Simulation summary

formula  symmetry  case  method  result
GaAlGeO5  P21/c  -  DFT-r2SCAN  calculated band gap 3.49 eV
palladium(II) selenide (PdSe)  P4₂/m, no. 84  slab: large  RPBE  RPBE-calculated hydrogen adsorption energy ΔE_H* 0.02 eV; DFT-RPBE CO adsorption energy -0.70 eV; DFT-RPBE adsorption energy of atomic hydrogen minus that of CO 0.72 eV
K₂TaWO₆  Fm3̄m, no. 225  (1 0 0) surface  DFT-r2SCAN  surface energy per unit area 1.09 J/m^2
NaBiTe₂  Fd3̄m, no. 227  -  HSE06 with spin-orbit coupling  calculated band gap 0.93 eV